According to PBEsol ΔSCF on r2SCAN+rVV10 geometries, a surface Zr atom (bonded to 6 O and H; 1.1 Å below the adsorbate-free surface's top heavy atom) beside intact adsorbed SiH2(NEt2)2 on bare monoclinic ZrO2(-111) (coverage 0.75 per nm²) (remark: its lab check passed, but had no case like this; less sure for a transition metal in a compound) has a Zr 3d5/2 chemical shift referenced to the substrate's own Zr 3d5/2 line of 0.04 eV.